Computed values

According to HSE06, S_O in m-zirconia (charge +1, spin 1/2, on the O site with 3 Zr at a mean 2.09 Å, about C1 symmetry, nucleus: S with 2 O at 2.34 to 2.60 Å and 4 Zr at 2.45 to 2.94 Å, part of the defect and with the most spin) (remark: this charge is never the stable one; the isotropic part lacks core polarization) has a smallest-magnitude principal value of the ³³S hyperfine tensor of -30.4 MHz, a ³³S principal hyperfine coupling constant of intermediate magnitude of -31.0 MHz and a ³³S principal hyperfine coupling constant of largest magnitude of 145 MHz.
According to HSE06, the S_O–V_O center in β-gallium oxide (charge +1, spin 1/2, on the O site with 3 Ga at a mean 1.91 Å and the O site with 3 Ga at a mean 1.91 Å, about C1 symmetry, nucleus: S with 3 Ga at 2.19 to 2.37 Å, part of the defect, 2.78 Å from the atom with the most spin) (remark: this charge is never the stable one; the isotropic part lacks core polarization) has a smallest-magnitude principal value of the ³³S hyperfine tensor of 55.1 MHz, a ³³S principal hyperfine coupling constant of intermediate magnitude of 55.7 MHz and a ³³S principal hyperfine coupling constant of largest magnitude of 73.4 MHz.